First-principles data

crystal; symmetry; functional; calculated max. energy gap near EF [eV]; calculated HOMO-LUMO gap [eV]
P₄N₃Cl₁₁; R3; r2SCAN; 3.257; 3.257